zinc-blende GaAs, Pb_Ga, +1 charge state, 1 × 10²⁰ defects per cm³, at 300 K within the relaxation time approximation, excluding scattering by free carriers | PBEsol (partly with r2SCAN force constants) + T-matrix and Boltzmann transport (remark: the same calculation in r2SCAN missed its lab check on dopants that give free carriers; the defect's scattering is probably a little low; from a small supercell, whose images affect the defect strongly) | frequency below which phonons contribute 50% of κL: 1.7 THz | MFP below which phonons contribute 50% of the lattice thermal conductivity: 110 nm
zinc-blende InAs (space group F-43m), B_In, 1e20 neutral defects per cm³ at 300 K, in the relaxation time approximation | PBEsol (partly with r2SCAN force constants) + T-matrix and Boltzmann transport (remark: the same calculation in r2SCAN missed its lab check; the host's gap nearly or wholly closes in this functional) | frequency below which phonons contribute 50% of κL: 0.86 THz | MFP below which phonons contribute 50% of the lattice thermal conductivity: 360 nm
ZnInGaO4 (space group R3m), Y_Zn, ordered host, 1×10²⁰ defects per cm³ in charge state +1, at 300 K, within the RTA, excluding free-carrier scattering | r2SCAN + T-matrix and Boltzmann transport (remark: this method missed its lab check on dopants that give free carriers; the defect's scattering is probably a little low; the real, disordered material conducts heat much less well) | frequency below which phonons contribute 50% of κL: 1.5 THz | MFP below which phonons contribute 50% of the lattice thermal conductivity: 200 nm
zinc-blende SiC, Fe_Si, q = +1, 1 unpaired spin, defect density 1e20 cm⁻³, RTA at 300 K without phonon-carrier scattering | HSE06 (partly with r2SCAN force constants) + T-matrix and Boltzmann transport (remark: the same calculation in r2SCAN missed its lab check on dopants that give free carriers; the defect's scattering is probably a little low; leaves out scattering by the defect's spin or reorientation; may not be converged in the phonon mesh; from a small supercell, whose images affect the defect strongly) | frequency below which phonons contribute 50% of κL: 3.0 THz | MFP below which phonons contribute 50% of the lattice thermal conductivity: 1200 nm
wurtzite AlN, B_i, +1 charge state, 1 × 10²⁰ defects per cm³, at 300 K within the relaxation time approximation, excluding scattering by free carriers | PBEsol (partly with r2SCAN force constants) + T-matrix and Boltzmann transport (remark: the same calculation in r2SCAN missed its lab check on dopants that give free carriers; the defect's scattering is probably a little low) | frequency below which phonons contribute 50% of κL: 3.1 THz | MFP below which phonons contribute 50% of the lattice thermal conductivity: 450 nm
BN (space group F-43m), C on B's site, charge +1, no free-carrier scattering, 1e20 defects/cm³, 300 K, relaxation-time approximation | PBEsol (partly with r2SCAN force constants) + T-matrix and Boltzmann transport (remark: the same calculation in r2SCAN missed its lab check on dopants that give free carriers; the defect's scattering is probably a little low) | frequency below which phonons contribute 50% of κL: 10 THz | MFP below which phonons contribute 50% of the lattice thermal conductivity: 320 nm
zinc-blende GaP, W_Ga, defect density 1e20 cm-3, +1 charge state, 2 unpaired spins, 300 K, BTE-RTA, electron-phonon scattering not included | r2SCAN + T-matrix and Boltzmann transport (remark: this method missed its lab check on dopants that give free carriers; the defect's scattering is probably a little low; leaves out scattering by the defect's spin or reorientation) | frequency below which phonons contribute 50% of κL: 1.4 THz | MFP below which phonons contribute 50% of the lattice thermal conductivity: 480 nm
wurtzite GaN, Sn_Ga, +1 charge state, 1 × 10²⁰ defects per cm³, at 300 K within the relaxation time approximation, excluding scattering by free carriers | r2SCAN + T-matrix and Boltzmann transport (remark: this method missed its lab check on dopants that give free carriers; the defect's scattering is probably a little low) | frequency below which phonons contribute 50% of κL: 2.5 THz | MFP below which phonons contribute 50% of the lattice thermal conductivity: 500 nm
α-Al2O3 (space group R-3c), Ni_i, defect density 1e20 cm-3, +2 charge state, 2 unpaired spins, 300 K, BTE-RTA, electron-phonon scattering not included | r2SCAN + T-matrix and Boltzmann transport (remark: this method missed its lab check on dopants that give free carriers; the defect's scattering is probably a little low; leaves out scattering by the defect's spin or reorientation) | frequency below which phonons contribute 50% of κL: 3.9 THz | MFP below which phonons contribute 50% of the lattice thermal conductivity: 64 nm
zinc-blende InP, Si_i, +2 charge state, 1 × 10²⁰ defects per cm³, at 300 K within the relaxation time approximation, excluding scattering by free carriers | PBEsol (partly with r2SCAN force constants) + T-matrix and Boltzmann transport (remark: the same calculation in r2SCAN missed its lab check on dopants that give free carriers; the defect's scattering is probably a little low) | frequency below which phonons contribute 50% of κL: 1.0 THz | MFP below which phonons contribute 50% of the lattice thermal conductivity: 630 nm
zinc-blende Ge0.5Si0.5, P_Ge, ordered host, 1×10²⁰ defects per cm³ in charge state +1, at 300 K, within the RTA, excluding free-carrier scattering | PBEsol (partly with r2SCAN force constants) + T-matrix and Boltzmann transport (remark: the same calculation in r2SCAN missed its lab check on dopants that give free carriers; the real, disordered material conducts heat much less well) | frequency below which phonons contribute 50% of κL: 1.7 THz | MFP below which phonons contribute 50% of the lattice thermal conductivity: 990 nm
diamond-cubic Ge (space group Fd-3m), Se_Ge, 1e20 neutral defects per cm³ at 300 K, in the relaxation time approximation | r2SCAN + T-matrix and Boltzmann transport (remark: this method missed its lab check; rough, as its electronic state depends on the k-points; sensitive to a small gap between the defect's levels) | frequency below which phonons contribute 50% of κL: 1.1 THz | MFP below which phonons contribute 50% of the lattice thermal conductivity: 550 nm
m-HfO2, Mo_Hf, +2 charge state, 1 × 10²⁰ defects per cm³, at 300 K within the relaxation time approximation, excluding scattering by free carriers | PBEsol (partly with r2SCAN force constants) + T-matrix and Boltzmann transport (remark: the same calculation in r2SCAN missed its lab check on dopants that give free carriers; the defect's scattering is probably a little low; the host's anharmonic force constants fit less well than usual) | frequency below which phonons contribute 50% of κL: 2.1 THz | MFP below which phonons contribute 50% of the lattice thermal conductivity: 43 nm
beta-Si3N4, P_Si, q = -1, P relaxed off-site to a vacancy–interstitial-like geometry, no electron–phonon scattering, defect density 1e20 cm⁻³, T = 300 K, relaxation time approximation | PBEsol (partly with r2SCAN force constants) + T-matrix and Boltzmann transport (remark: the same calculation in r2SCAN missed its lab check on dopants that give free carriers; the defect's scattering is probably a little low; this method makes the pure crystal's conductivity far too high) | frequency below which phonons contribute 50% of κL: 3.5 THz | MFP below which phonons contribute 50% of the lattice thermal conductivity: 290 nm
zinc-blende AlP (space group F-43m), Sn on P's site, charge -1, no free-carrier scattering, 1e20 defects/cm³, 300 K, relaxation-time approximation | r2SCAN + T-matrix and Boltzmann transport (remark: this method missed its lab check on dopants that give free carriers; the defect's scattering is probably a little low) | frequency below which phonons contribute 50% of κL: 3.7 THz | MFP below which phonons contribute 50% of the lattice thermal conductivity: 92 nm
C (space group Fd-3m), O_C, defect conc. 1E20/cm³, zero charge, 2 unpaired e⁻, temp. 300 K, relaxation-time approx. | PBEsol (partly with r2SCAN force constants) + T-matrix and Boltzmann transport (remark: the same calculation in r2SCAN missed its lab check; leaves out scattering by the defect's spin or reorientation; from a small supercell, whose images affect the defect strongly) | frequency below which phonons contribute 50% of κL: 6.1 THz | MFP below which phonons contribute 50% of the lattice thermal conductivity: 1300 nm
zinc-blende BP, Sn_P, -1 charge state, 1 × 10²⁰ defects per cm³, at 300 K within the relaxation time approximation, excluding scattering by free carriers | r2SCAN + T-matrix and Boltzmann transport (remark: this method missed its lab check on dopants that give free carriers) | frequency below which phonons contribute 50% of κL: 6.0 THz | MFP below which phonons contribute 50% of the lattice thermal conductivity: 95 nm
bixbyite In2O3 (space group Ia-3), Fe_i, defect density 1e20 cm-3, +2 charge state, 4 unpaired spins, 300 K, BTE-RTA, electron-phonon scattering not included | PBEsol (partly with r2SCAN force constants) + T-matrix and Boltzmann transport (remark: the same calculation in r2SCAN missed its lab check on dopants that give free carriers; the defect's scattering is probably a little low; leaves out scattering by the defect's spin or reorientation; may not be converged in the phonon mesh; rough, as an atom is too loosely held to be harmonic) | frequency below which phonons contribute 50% of κL: 1.2 THz | MFP below which phonons contribute 50% of the lattice thermal conductivity: 61 nm
β-Ga2O3 (space group C2/m), Ni_Ga, octahedral Ga site, charge -1, 2 unpaired electrons, no free-carrier scattering, 1e20 defects/cm³, 300 K, relaxation-time approximation | HSE06 (partly with r2SCAN force constants) + T-matrix and Boltzmann transport (remark: the same calculation in r2SCAN missed its lab check on dopants that give free carriers; the defect's scattering is probably a little low; leaves out scattering by the defect's spin or reorientation) | frequency below which phonons contribute 50% of κL: 2.2 THz | MFP below which phonons contribute 50% of the lattice thermal conductivity: 76 nm
B4 ZnO, Fe_Zn, defect density 1e20 cm-3, +1 charge state, 5 unpaired spins, 300 K, BTE-RTA, electron-phonon scattering not included | HSE06 (partly with r2SCAN force constants) + T-matrix and Boltzmann transport (remark: the same calculation in r2SCAN missed its lab check on dopants that give free carriers; the defect's scattering is probably a little low; leaves out scattering by the defect's spin or reorientation) | frequency below which phonons contribute 50% of κL: 2.0 THz | MFP below which phonons contribute 50% of the lattice thermal conductivity: 170 nm
tetragonal rutile SnO2, H_O, +1 charge state, 1 × 10²⁰ defects per cm³, at 300 K within the relaxation time approximation, excluding scattering by free carriers | r2SCAN + T-matrix and Boltzmann transport (remark: this method missed its lab check on dopants that give free carriers; the defect's scattering is probably a little low; rough, as a distortion around the defect is nearly unstable) | frequency below which phonons contribute 50% of κL: 3.3 THz | MFP below which phonons contribute 50% of the lattice thermal conductivity: 38 nm
w-InN, P_N, 1e20 neutral defects per cm³ at 300 K, in the relaxation time approximation | HSE06 (partly with r2SCAN force constants) + T-matrix and Boltzmann transport (remark: the same calculation in r2SCAN missed its lab check) | frequency below which phonons contribute 50% of κL: 1.9 THz | MFP below which phonons contribute 50% of the lattice thermal conductivity: 240 nm
Si-I, Ni_i, 1e20 neutral defects per cm³ at 300 K, in the relaxation time approximation | PBEsol (partly with r2SCAN force constants) + T-matrix and Boltzmann transport (remark: the same calculation in r2SCAN missed its lab check; rough, as an atom is too loosely held to be harmonic) | frequency below which phonons contribute 50% of κL: 1.4 THz | MFP below which phonons contribute 50% of the lattice thermal conductivity: 640 nm
zinc-blende AlAs (space group F-43m), Ga on Al's site, neutral, 1e20 defects/cm³, 300 K, relaxation-time approximation | HSE06 (partly with r2SCAN force constants) + T-matrix and Boltzmann transport (remark: the same calculation in r2SCAN missed its lab check) | frequency below which phonons contribute 50% of κL: 2.0 THz | MFP below which phonons contribute 50% of the lattice thermal conductivity: 240 nm